compound	space group	method	result
selenium(IV) fluoride	P212121	r2SCAN + spin-orbit coupling	spin-orbit-induced spin splitting in the valence band 0.00 meV; spin splitting of the conduction band 49 meV
ScCu4Zn4	I4/mmm	r2SCAN	EFG tensor eigenvalue Vzz for Sc -2.40 ×10²¹ V/m²; η of the EFG at Sc 0.00; magnitude of the Sc quadrupole coupling constant 12.8 MHz; highest pure quadrupole resonance frequency of scandium 2.73 MHz; EFG tensor eigenvalue Vzz for Cu -1.56 ×10²¹ V/m²; η of the EFG at Cu 0.27
MgV3O4F4	Pm	r2SCAN+U	EFG tensor eigenvalue Vzz for Mg 0.87 ×10²¹ V/m²; η of the EFG at Mg 0.16; magnitude of the Mg quadrupole coupling constant 4.21 MHz; highest pure quadrupole resonance frequency of magnesium 1.26 MHz
C8H5F	P21	r2SCAN+rVV10	E_above_hull 353 meV per atom; energy of cohesion 5.28 eV per atom; calculated density 1.38 g/cc
Y3CuAl3Si2	P-62m	r2SCAN	heat of formation -0.68 eV per atom
Sc3AsTe2	C2/c	r2SCAN	total DOS at the Fermi energy calculated with SOC 0.59 per eV per atom
Cs2LiYBi2	Ibam	HSE06	calculated electronic band gap 1.40 eV
NaInTaCl6	P-31c	r2SCAN+rVV10	Ta spin moment magnitude (with SOC) 0.54 μB; total spin magnetization with SOC 0.98 μB per formula unit